PBE run on Zn₆S₅Te (Cm, No. 8), uniaxially strained by +2% along [100], zero transverse strain finished: mean electron mass = 0.14 electron masses
AM05 run on Mg₂CdZnO₄ (P4/mmm, No. 123) (remark: doubtful: the gap is so narrow that the bands may be inverted) finished: mean electron mass = 0.20 electron masses
GLLB-SC run on BaSr3F8 (Pm-3m) finished: mean electron mass = 0.57 electron masses
r2SCAN+rVV10 run on ordered In₀.₂Al₀.₈Sb (R3m, No. 160), pressure: 1 GPa (remark: doubtful) finished: mean electron mass = 0.31 electron masses
optB88-vdW run on Sc2GaAlO6 (Cm), +1.5% uniaxial strain along [100] finished: mean electron mass = 0.61 electron masses
PBEsol run on In5ScN6 (P31m), on the lattice of In5AlN6 finished: mean electron mass = 0.14 electron masses
LAK run on Ge2ZrTiO6 (P4mm) finished: mean electron mass = 0.42 electron masses
PBE run on geikielite (MgTiO3) (R-3), +2% biaxial strain in the (0001) plane, other dimensions held (remark: doubtful) finished: mean electron mass = 3.42 electron masses
r2SCAN run on ScAgSe₂ (P2₁2₁2₁, No. 19) finished: mean electron mass = 1.47 electron masses
LAK run on ordered Hf₀.₇₅Zr₀.₂₅Se₂ (P4̄m2, No. 115) finished: mean electron mass = 0.47 electron masses
LDA run on WMoSe₂Te₂ (P6̄m2, No. 187) finished: mean electron mass = 0.67 electron masses
PBEsol run on Cs₂AgSbCl₆ double perovskite (Fm3̄m, No. 225) finished: mean electron mass = 0.35 electron masses
PBEsol run on tetragonal BaO₂ (I4/mmm, No. 139), -1% [100] uniaxial strain finished: mean electron mass = 0.56 electron masses
LDA run on GeSc₄Te₇ (P3̄m1, No. 164) (remark: doubtful: the gap is so narrow that the bands may be inverted) finished: mean electron mass = 0.52 electron masses
PBEsol run on alpha-cristobalite SiO2 (P43212), at 2.5 GPa finished: mean electron mass = 0.49 electron masses [expt.: SiO2 (amorphous): electron mass 0.5 m_e (film, tunnelling effective mass, thermally grown thin oxide, Fowler-Nordheim tunnelling)]
r2SCAN+D3(BJ)-ATM run on Hf₂ZrSiO₈ (R3m, No. 160) finished: mean electron mass = 1.34 electron masses
PBE run on SrPbZr2O6 (Pmm2), -1.2% uniaxial strain along [010] (remark: doubtful) finished: mean electron mass = 1.28 electron masses
SCC-DFTB (tight binding) run on lonsdaleite (C), (0001) biaxial strain, ε_∥ = +2%, ε_⊥ = 0 finished: mean electron mass = 0.52 electron masses [expt.: unstrained C (diamond, Fd-3m): electron mass 0.386 m_e (single crystal, conductivity, time-resolved cyclotron resonance)]
PBE run on InGa2Al2P5 (Cm) finished: mean electron mass = 0.37 electron masses
PBE+D3(BJ) run on Zn₄S₃O (Cm, No. 8), biaxially strained by +1.2% in the (010) plane finished: mean electron mass = 0.16 electron masses
LDA run on ordered Mg₀.₂₅Zn₀.₇₅Se (R3m, No. 160) finished: mean electron mass = 0.10 electron masses
r2SCAN run on PbBi₂TiO₆ (Pmm2, No. 25) (remark: doubtful) finished: mean electron mass = 0.59 electron masses
PBEsol run on Pb₄PtO₆ (R3̄c, No. 167) finished: mean electron mass = 0.39 electron masses
LDA run on SnSi₁₁ (Cm, No. 8), uniaxially strained by -2.25% along [001], zero transverse strain (remark: doubtful) finished: mean electron mass = 0.29 electron masses
PBE run on Ge3Si3N8 (P-6) finished: mean electron mass = 0.36 electron masses
PBEsol run on BaCd₂P₂ (P3̄m1, No. 164), biaxially strained by +0.5% in the (112̄0) plane (remark: doubtful) finished: mean electron mass = 0.07 electron masses
WC run on CsKSnCl₆ (F4̄3m, No. 216), uniaxially strained by -2.4% along [001], zero transverse strain finished: mean electron mass = 0.58 electron masses
PBE+D2 run on Ca₂H₂ClBr (P4mm, No. 99) finished: mean electron mass = 0.69 electron masses
LDA run on ordered Ge₀.₂₅Si₀.₇₅O₂ (C2, No. 5), -2.4% [100] uniaxial strain finished: mean electron mass = 0.58 electron masses
PBE+D3 run on MgZn₄CdTe₆ (C2, No. 5) finished: mean electron mass = 0.10 electron masses
r2SCAN run on TlO₄Cl (F4̄3m, No. 216), biaxially strained by +2.25% in the (110) plane finished: mean electron mass = 0.81 electron masses
PBE run on Ba₂TiSnO₆ (Amm2, No. 38), -2% [001] uniaxial strain finished: mean electron mass = 0.39 electron masses